Relaxed structures from a DFT study of the reaction Ga(CH3)3(g) → Ga(CH3)2* + CH3* (dissociative adsorption) at the two atoms of one dimer (bare As and bare As) on clean InAs(001)-β2(2×4)

They can include metastable forms and reference structures, such as a clean host or a free molecule. Learned potentials proposed many of the starting structures, and made any amorphous part.

A slab (As56C3GaH33In44), relaxed in r2SCAN+rVV10 with the first 56 atoms held:
137
Lattice="17.2042 0 0 0 17.2042 0 0 0 27.5" pbc="T T F"
H 0.987 0 6
H 3.314 0 6
H 7.615 0 6
H 9.589 0 6
H 11.916 0 6
H 16.217 0 6
H 3.314 4.301 6
H 5.288 4.301 6
H 7.615 4.301 6
H 11.916 4.301 6
H 13.89 4.301 6
H 16.217 4.301 6
H 0.987 8.602 6
H 3.314 8.602 6
H 7.615 8.602 6
H 9.589 8.602 6
H 11.916 8.602 6
H 16.217 8.602 6
H 3.314 12.903 6
H 5.288 12.903 6
H 7.615 12.903 6
H 11.916 12.903 6
H 13.89 12.903 6
H 16.217 12.903 6
As 2.15 0 6.994
As 6.452 0 6.994
As 10.753 0 6.994
As 15.054 0 6.994
As 2.15 4.301 6.994
As 6.452 4.301 6.994
As 10.753 4.301 6.994
As 15.054 4.301 6.994
As 2.15 8.602 6.994
As 6.452 8.602 6.994
As 10.753 8.602 6.994
As 15.054 8.602 6.994
As 2.15 12.903 6.994
As 6.452 12.903 6.994
As 10.753 12.903 6.994
As 15.054 12.903 6.994
In 2.15 2.15 8.514
In 6.452 2.15 8.514
In 10.753 2.15 8.514
In 15.054 2.15 8.514
In 2.15 6.452 8.514
In 6.452 6.452 8.514
In 10.753 6.452 8.514
In 15.054 6.452 8.514
In 2.15 10.753 8.514
In 6.452 10.753 8.514
In 10.753 10.753 8.514
In 15.054 10.753 8.514
In 2.15 15.054 8.514
In 6.452 15.054 8.514
In 10.753 15.054 8.514
In 15.054 15.054 8.514
As 12.895 2.107 9.971
As 4.326 2.173 10.028
As 0.049 2.251 9.964
As 8.62 2.251 10.024
As 4.324 6.416 10.025
As 8.622 6.351 10.025
As 12.895 10.712 9.972
As 4.324 10.779 10.026
As 0.049 10.857 9.964
As 8.621 10.86 10.021
As 4.325 15.03 10.026
As 8.622 14.957 10.023
As 12.97 6.443 10.135
As 17.192 6.412 10.127
As 17.192 15.016 10.128
As 12.97 15.05 10.137
In 8.695 0.001 11.374
In 8.697 8.608 11.36
In 4.389 -0.001 11.472
In 16.983 0.122 11.475
In 4.376 8.596 11.456
In 16.979 8.724 11.469
In 13.324 0.075 11.565
In 13.166 4.179 11.598
In 4.432 4.295 11.632
In 13.331 8.674 11.555
In 13.169 12.787 11.596
In 4.429 12.906 11.625
In 17.137 4.226 11.698
In 8.671 4.299 11.704
In 17.138 12.832 11.7
In 8.67 12.909 11.701
As 2.097 0.001 12.845
As 2.09 8.606 12.837
As 6.56 8.591 12.841
As 10.951 8.6 12.801
As 10.945 17.199 12.815
As 6.568 17.18 12.867
As 2.251 4.29 13.204
As 10.883 4.296 13.213
As 2.253 12.903 13.206
As 10.883 12.923 13.212
As 15.177 0.913 13.261
As 15.121 3.414 13.253
As 6.532 4.295 13.325
As 15.176 9.515 13.258
As 15.12 12.015 13.252
As 6.527 12.915 13.313
In 2.897 1.982 14.34
In 10.202 1.989 14.324
In 2.887 6.609 14.313
In 10.199 6.611 14.311
In 2.874 10.589 14.337
In 10.25 10.611 14.305
In 2.9 15.216 14.331
In 10.194 15.224 14.353
In 6.487 10.523 14.615
In 6.553 1.899 14.655
In 6.542 6.688 14.651
In 6.556 15.284 14.701
As 8.605 9.802 16.127
As 4.447 7.351 16.236
As 4.445 9.833 16.248
As 4.465 1.24 16.255
As 8.65 1.268 16.256
As 8.644 7.333 16.255
As 4.453 15.958 16.263
As 8.648 15.992 16.284
H 7.523 12.98 16.38
H 10.616 12.731 16.81
H 6.307 12.194 17.415
C 7.277 12.698 17.41
H 11.315 11.464 17.839
C 10.566 12.258 17.797
H 7.179 13.625 17.984
Ga 8.74 11.589 18.182
H 10.848 13.017 18.532
H 7.404 9.963 19.659
C 8.373 10.456 19.745
H 9.139 9.692 19.881
H 8.353 11.071 20.649

A slab (As56C3GaH33In44), relaxed in r2SCAN+rVV10 with the first 56 atoms held:
137
Lattice="17.2042 0 0 0 17.2042 0 0 0 27.5" pbc="T T F"
H 0.987 0 6
H 3.314 0 6
H 7.615 0 6
H 9.589 0 6
H 11.916 0 6
H 16.217 0 6
H 3.314 4.301 6
H 5.288 4.301 6
H 7.615 4.301 6
H 11.916 4.301 6
H 13.89 4.301 6
H 16.217 4.301 6
H 0.987 8.602 6
H 3.314 8.602 6
H 7.615 8.602 6
H 9.589 8.602 6
H 11.916 8.602 6
H 16.217 8.602 6
H 3.314 12.903 6
H 5.288 12.903 6
H 7.615 12.903 6
H 11.916 12.903 6
H 13.89 12.903 6
H 16.217 12.903 6
As 2.15 0 6.994
As 6.452 0 6.994
As 10.753 0 6.994
As 15.054 0 6.994
As 2.15 4.301 6.994
As 6.452 4.301 6.994
As 10.753 4.301 6.994
As 15.054 4.301 6.994
As 2.15 8.602 6.994
As 6.452 8.602 6.994
As 10.753 8.602 6.994
As 15.054 8.602 6.994
As 2.15 12.903 6.994
As 6.452 12.903 6.994
As 10.753 12.903 6.994
As 15.054 12.903 6.994
In 2.15 2.15 8.514
In 6.452 2.15 8.514
In 10.753 2.15 8.514
In 15.054 2.15 8.514
In 2.15 6.452 8.514
In 6.452 6.452 8.514
In 10.753 6.452 8.514
In 15.054 6.452 8.514
In 2.15 10.753 8.514
In 6.452 10.753 8.514
In 10.753 10.753 8.514
In 15.054 10.753 8.514
In 2.15 15.054 8.514
In 6.452 15.054 8.514
In 10.753 15.054 8.514
In 15.054 15.054 8.514
As 12.895 2.105 9.97
As 4.325 2.173 10.025
As 8.621 2.245 10.023
As 0.048 2.254 9.963
As 4.324 6.423 10.024
As 8.621 6.352 10.024
As 12.895 10.712 9.971
As 4.326 10.785 10.029
As 0.049 10.857 9.964
As 8.622 10.862 10.023
As 4.327 15.022 10.03
As 8.621 14.953 10.025
As 12.971 6.442 10.133
As 17.192 6.413 10.127
As 17.192 15.017 10.128
As 12.97 15.05 10.136
In 8.695 8.608 11.359
In 8.705 17.2 11.377
In 16.977 0.124 11.471
In 4.379 8.602 11.458
In 16.978 8.726 11.468
In 4.385 17.201 11.465
In 13.318 0.075 11.569
In 13.167 4.178 11.593
In 4.424 4.299 11.624
In 13.334 8.673 11.553
In 13.167 12.787 11.596
In 4.438 12.904 11.642
In 17.134 4.228 11.698
In 8.672 4.297 11.698
In 17.138 12.832 11.698
In 8.679 12.908 11.71
As 2.094 0.005 12.837
As 2.091 8.608 12.835
As 6.562 8.603 12.847
As 10.952 8.589 12.793
As 10.946 17.179 12.828
As 6.567 17.199 12.857
As 2.249 4.295 13.201
As 10.886 4.287 13.201
As 2.252 12.903 13.207
As 10.889 12.916 13.218
As 15.176 0.914 13.26
As 15.119 3.416 13.251
As 6.525 4.302 13.308
As 15.176 9.516 13.258
As 15.12 12.018 13.25
As 6.542 12.917 13.339
In 2.891 1.985 14.333
In 10.198 1.984 14.312
In 2.887 6.613 14.314
In 10.201 6.597 14.299
In 2.877 10.588 14.337
In 10.255 10.596 14.301
In 2.895 15.22 14.323
In 10.191 15.207 14.385
In 6.539 1.92 14.645
In 6.536 6.685 14.64
In 6.498 10.518 14.64
In 6.56 15.311 14.686
As 8.627 9.762 16.132
As 4.458 1.246 16.249
As 8.63 1.304 16.243
As 8.64 7.296 16.24
As 4.45 7.354 16.236
As 4.442 9.837 16.257
As 4.449 15.966 16.251
As 8.639 16.031 16.289
H 9.087 12.96 16.381
H 10.739 12.522 16.88
C 9.731 12.742 17.242
H 9.783 13.653 17.845
H 6.496 12.026 18.067
Ga 8.954 11.268 18.342
C 7.06 11.506 18.846
H 11.11 9.964 18.896
H 6.562 10.556 19.05
C 10.172 10.157 19.419
H 9.718 9.199 19.677
H 6.998 12.112 19.755
H 10.411 10.672 20.354
